Formula; Space group; Functional; Result
Dy5BS4; I4/m; r2SCAN meta-GGA; atomic volume 20.8 Å³ per atom
HfMoN2; P63/mmc; HSE06 hybrid DFT; calculated E_g 0.00 eV
K2NaMnF6; I4/mmm; r2SCAN+U; atomic volume 14.2 Å³ per atom
bismuth scandate; R3c; HSE06 hybrid DFT; calculated E_g 4.29 eV